DFT results

K2 Ni1 O2 (I4/mmm), biaxial ε∥ = -1.2%, (001) plane by GGA-PBEsol (remark: without LO-TO splitting) → highest phonon wavenumber at q = 0 (without LO–TO splitting) 828 cm^-1
Ge1 Sb2 Se1 Te3 (Imm2) by PET-OMAD-S (machine-learned potential) (remark: without LO-TO splitting) → highest phonon wavenumber at q = 0 (without LO–TO splitting) 203 cm^-1